At the HSE06 level, Pb7GdTh7CmCl48 (P3) shows a calculated VBM–CBM gap of 4.58 eV. According to HSE06, YbMg2N2 (P-3m1) has a calculated VBM–CBM gap of 1.04 eV. At the r2SCAN level, Sc2SeTe (#166) shows a calculated VBM–CBM gap of 0.00 eV. At the HSE06 level, Al4AsP3 (#31) shows a calculated VBM–CBM gap of 2.52 eV. According to r2SCAN, GeO8Zr3 (#42) has a calculated VBM–CBM gap of 4.26 eV. At the HSE06 level, Hf5O48Sb2Ti17 (#1) shows a calculated VBM–CBM gap of 2.04 eV. According to HSE06, Ca3CdO5Sr (#160) has a calculated VBM–CBM gap of 4.09 eV. At the HSE06 level, BaHfP2 (#166) shows a calculated VBM–CBM gap of 0.00 eV. According to HSE06, BiO32Sr12V7 (#1) has a calculated VBM–CBM gap of 3.98 eV. At the HSE06 level, AlAs4K4Nb (#23) shows a calculated VBM–CBM gap of 1.23 eV. According to HSE06, AlGaH3NSe3 (#4) has a calculated VBM–CBM gap of 1.91 eV. According to G0W0 with spin-orbit coupling, As4HfO20Sc4Si (#74) has a calculated VBM–CBM gap of 6.81 eV.